polar orthorhombic (Pca21) ZrO2 with Nd on 6.25% of the cation sites and compensating vacancies on 1.56% of the O sites, clamped to the polar phase's (111) plane at +2% biaxial strain, in its own lowest orientation, one quasi-random Zr30Nd2O63 cell | r²SCAN (remark: not checked against measurements) | pseudocubic short-axis length: 5.140 Å | intermediate pseudo-cubic cell parameter: 5.166 Å | largest of the three pseudocubic cell lengths: 5.353 Å
reactant complex of the gas-phase reaction MoH2Cp2 + Si(NH2)(OSiH3)3 → MoH2(NH2)Cp + Si(OSiH3)3(cyclo[CHCHCHCHCH]), singlet; second reactant: a molecular model of an amino group on oxide; surface modeled: silicon oxynitride | ωB97M-V//ωB97X-D3(BJ) (remark: not checked against measurements) | H − H(separated reactants) at 298 K: -36.3 kJ/mol
polar orthorhombic Pca21 phase of ZrO2 codoped with nitrogen on 1.56% and hydrogen on 1.56% of the anion sites, stress-free, Zr32O62NH cell, uniform polarization reversal through the tetragonal structure | GGA-PBEsol (remark: not checked against measurements) | energy barrier to polarisation reversal, ΔE_b: 38.4 meV per formula unit | energy offset of the reversed-polarization state from the starting state, without dopant migration: 2.0 meV per formula unit | half the switched polarization along c: 52.9 μC/cm2
NH2 adsorbed on Ir(111) precovered with 1.2 (Cp) per nm², 1.61 nm² cell | rev-vdW-DF2 (remark: this method missed its lab check on clean surfaces; the clean surface's cell may differ in width) | change in adsorbate binding energy from the clean surface (positive = weakened, negative = strengthened): 0.18 eV
HfC (Fm-3m), Re incorporated on the Hf sublattice | r²SCAN | net Bader charge of rhenium: 1.32 e | atomic magnetic moment of rhenium: 0 Bohr magnetons | defect relaxation volume: -7.0 Å³ | minimum Re-C distance: 2.24 Å
amorphous phase of Nb2O5, reaction Nb-O + H2 → Nb-H + H-O of one molecule with one Nb-O bond, at one 2 Å bond picked as typical, with the attacked Nb bonded to 6 O, and the leaving O to 2 Nb at an angle of 163° to the bond | PBE0-D3(BJ) on r2SCAN+rVV10 geometries (remark: not checked against measurements; a learned potential made the glass; the search is unsure in glasses with a metal) | E(pre-reaction complex) − E(empty glass) − E(free molecule): 0.41 eV
bare m-ZrO2(-111) surface, Cl atom (bonded to Ti, and to Zr of the surface; one of 3 alike) of intact adsorbed TiCl4, coverage 0.75 per nm² | PBEsol ΔSCF on r2SCAN+rVV10 geometries (remark: not checked against measurements) | chemical shift ΔE_b of the chlorine 2p3/2 binding energy relative to chlorine bonded to titanium in TiCl4 vapour: -1.98 eV
free-standing (011) slab of polar orthorhombic (Pca21) HfO2 with 8 cation layers, polar axis c, with 3 × (O replaced by NH) on each face per 37 Å² cell | r2SCAN+rVV10 (remark: not checked against measurements; it may have no barrier to the lower form; only metastable) | interlayer relaxation between cation layers 5 and 6 relative to the bulk (numbered from the positive polar surface): -0.5 % | interlayer relaxation between cation layers 6 and 7 relative to the bulk (numbered from the positive polar surface): 5.8 %